{"compound": "Ba4Bi2O", "space_group": "I4/mmm", "method": "r²SCAN+rVV10", "formation energy from the elements [eV per atom]": -1.7}
{"compound": "AsSeI", "space_group": "Pnma", "method": "rev-vdW-DF2", "formation energy from the elements [eV per atom]": -0.2}
{"compound": "YZn4Al4P8", "space_group": "P3m1", "method": "r²SCAN", "formation energy from the elements [eV per atom]": -0.7}
{"compound": "MgMnGe", "space_group": "P4/nmm", "method": "r²SCAN", "formation energy from the elements [eV per atom]": -0.3}
{"compound": "LaCd2", "space_group": "P6/mmm", "method": "r²SCAN", "formation energy from the elements [eV per atom]": -0.4}
{"compound": "CuSn2", "space_group": "I4/mcm", "method": "r²SCAN", "formation energy from the elements [eV per atom]": 0.2}
{"compound": "Pb2ZnF6", "space_group": "I4/mmm", "method": "r²SCAN", "formation energy from the elements [eV per atom]": -2.6}
{"compound": "calcium digermanide (CaGe2)", "space_group": "I41/amd", "method": "r²SCAN", "formation energy from the elements [eV per atom]": -0.4}
{"compound": "Hg2AsP2Br", "space_group": "C2/c", "method": "r²SCAN+rVV10", "formation energy from the elements [eV per atom]": -0.2}
{"compound": "Zr2PTe2", "space_group": "P-3m1", "method": "r²SCAN+rVV10", "formation energy from the elements [eV per atom]": -1.3}
{"compound": "La2IrI2", "space_group": "P-3m1", "method": "r²SCAN+rVV10", "formation energy from the elements [eV per atom]": -1.3}
{"compound": "Li2Ag", "space_group": "Pnma", "method": "r²SCAN", "formation energy from the elements [eV per atom]": -0.1}